Simulation summary

* low-density a-InGaZnO4 (ρ = 5.24 g/cm³), O atom (bonded to 1 In and 3 Zn; 3.60 Å from the defect) at an O vacancy (charge +2; the missing O was bonded to 2 In and 2 Zn; nearest metals Zn at 2.3 Å, Zn at 3.1 Å, In at 3.1 Å and In at 3.2 Å): LAK on r2SCAN geometries (remark: such values missed their lab check; a learned potential made the glass) quadrupole coupling C_Q of ¹⁷O -4.24 MHz